Simulation summary

Task: estimate the MACE-MPA-0 (machine-learned potential) result for La4 O12 Zr3 [R-3, rhombohedral] (remark: without LO-TO splitting).
Answer: highest-frequency Γ mode without LO–TO splitting 696 cm-1

Q: What does MACE-MPA-0 (machine-learned potential) give for rutile SnO<sub>2</sub> [P4<sub>2</sub>/mnm, tetragonal] (+1.6% biaxial strain in (001), no Poisson relaxation)?
A: The lowest zone-centre optic mode frequency (negative when imaginary) is 130.3 cm-1.